DFT results

Crystal, System, Method, Remark, Δμ_spin of the ferromagnetic slab (coated − uncoated) [μB per molecule]
bare Ni(111) surface, "ordered monolayer of the phosphonic acid C11H25O4P (R-PO(OH)2 → RPO3H* + ½ H2, R = 11-hydroxyundecyl), coverage 3.85 molecules nm⁻², 1 per surface cell", r²SCAN+rVV10 on rev-vdW-DF2 geometries, not checked against measurements; uncertain by about 0.2 μB, 0.2